Computed values

compound, symmetry, functional, remark, result, measured
trigonal Ag2TeI6, "P-31m, no. 162", DD-RSH-CAM, -, calculated VBM–CBM gap 2.54 eV, -
hexagonal SrCuGa, "P6_3/mmc, no. 194", DFT-PBEsol, -, lowest optical phonon frequency at Γ (imaginary shown as negative) 73.64 cm⁻¹; ab-plane electron-phonon resistivity at room temperature 18.21 uOhm cm; phonon resistivity ρph parallel to c at room temperature 31.48 uOhm cm; electron-phonon mass enhancement parameter λ 0.537; electronic mean free path at room temperature 5.246 nm, -
chalcopyrite silver aluminium sulfide, -, DFT-HSE06, -, calculated VBM–CBM gap 3.16 eV, band gap = 3.13 eV (chalcopyrite)
trigonal Sr3Ti2SnO9, "P-3m1, no. 164", rigid-ion Morse (force field), without LO-TO splitting, maximum zone-center phonon frequency (no LO-TO splitting) 835 cm⁻¹, -